Simulation summary

Q: What does r2SCAN+rVV10 give for a surface Zr atom (bonded to 6 O, and to O of the adsorbate; 1.7 Å below the adsorbate-free surface's top heavy atom) beside intact adsorbed EtOH on hydroxylated monoclinic ZrO2(-111), with 4.5 bridging OH per nm² (coverage 0.75 per nm²) (remark: a bond of the surface opens)?
A: The min. Zr-O bond distance is 2.08 Å, the d_max(Zr–O) is 2.24 Å and the interatomic distance of the Zr-O bond (substrate to adsorbate) is 2.23 Å.